Simulation summary

HSE06 on r²SCAN geometries gives a Zn atom (neighbours O at 1.94, 1.96 and 1.97 Å; H at 1.69 Å; nearest metal Zn at 2.66 Å; 1.69 Å from the defect) at an O vacancy holding two H (charge 0; as two H on metals; the missing O was bonded to 1 In and 3 Zn; nearest metals In at 2.0 Å, Zn at 2.1 Å, Zn at 2.1 Å, Zn at 2.3 Å and In at 3.3 Å) in amorphous In-Zn oxide (In:Zn = 1:3) (remark: such values missed their lab check; a learned potential made the glass) a C_Q(⁶⁷Zn) of -13.2 MHz and an asymmetry parameter of the nuclear quadrupole interaction of 0.66.